First-principles data

1. IrPt2B2 [C2/m]: SCAN+rVV10 (remark: doubtful: it includes the strain energy of another functional's geometry) ΔE_f -0.22 eV/atom
2. ordered PdGeSe0.25S0.75 [P1]: r²SCAN ΔE_f -0.48 eV/atom
3. YRhPdZn [F-43m]: SevenNet-l3i5 (machine-learned potential) ΔE_f -0.68 eV/atom
4. Ta2ReS5Se [Cm], sheet, 1 layer: PET-OMat-S (machine-learned potential) (remark: doubtful: it includes the strain energy of another functional's geometry) ΔE_f -0.91 eV/atom